First-principles data

* Sn2GeC in #115: r²SCAN density of states within about 0.2 eV of the Fermi level 0.097 states/eV per atom
* LuS in #216: r2SCAN+D3(BJ) density of states within about 0.2 eV of the Fermi level 0.433 states/eV per atom, mean Fermi velocity 6.528 10⁵ m/s, energy relative to the rocksalt structure 436.0 meV/atom
* Ca2CuSbO4 in P4/mmm, at 20 GPa: GGA-PBE volume 11.8 Å³ per atom
* InAlS3 in #8, -3% uniaxial strain parallel to [010]: PBE+D3(BJ) hole mass (harmonic mean over directions) 0.585 m_e, energy relative to the unstrained cell 5.641 meV/atom, uniaxial stress, positive in tension -2.974 GPa
* MoVS4 in #164, -0.5% uniaxial strain parallel to [1-100]: LAK magnetic moment 0.16 μB per atom
* marcasite FeTe2, uniaxially strained by +2% along [010], zero transverse strain: PET-OMat-S (machine-learned potential) lowest optical phonon at the zone centre (negative if imaginary) 106.8 cm⁻¹
* ZrGeO4 in #65: SevenNet-0 (machine-learned potential) shear modulus (Hill average) 96.63 GPa, Young's modulus (Hill average) 248.9 GPa, Poisson's ratio (Hill average) 0.288, longitudinal speed of sound in a polycrystal 7.695 km/s, transverse speed of sound in a polycrystal 4.198 km/s, elastic Debye temperature 617.5 K
* Co2Pt2SiGe in P3m1: GGA-PBEsol magnetic moment 0.18 μB per atom
* TaNb5Mo6Al4 in C2: SevenNet-l3i5 (machine-learned potential) shear modulus (Hill average) 73.41 GPa, Young's modulus (Hill average) 194.3 GPa, Poisson's ratio (Hill average) 0.324, longitudinal speed of sound in a polycrystal 5.805 km/s, transverse speed of sound in a polycrystal 2.964 km/s, elastic Debye temperature 388.3 K
* Mg2ZrTiS6 in #146: GGA-PBE formation energy -1.38 eV per atom
* TiVGe2 in #166: GGA-PBEsol density of states within about 0.2 eV of the Fermi level 0.782 states/eV per atom, mean Fermi velocity 2.488 10⁵ m/s
* PdCoSi4 in #166: DFT-LDA formation energy -0.47 eV per atom
* Mo3ReS4Se4 in #156, under 2 GPa: PBE+D3(BJ) magnetic moment 0.00 μB per atom
* InGaScAlSe6 in #8: GGA-PBE mean distance from the Se site to its first shell of neighbours 2.629 Å
* BiSbSeTe2, sheet: r²SCAN (remark: doubtful) ionization energy 5.36 eV
* Ca2CuFeO4 in #123: RPBE theoretical band gap 0.00 eV